{"compound": "orthorhombic Si2N2O", "space_group": "#36", "system": "N-B pair (N_O–B_Si), charge +2, atom: B with 3 N at 1.38 to 1.48 Å, part of the defect", "method": "r²SCAN ΔSCF", "remark": "such values missed their lab check, which had only other elements; the ground state's spin is unsure", "B 1s initial-state CLS vs. B_Si (q = -1) [eV]": 1.81}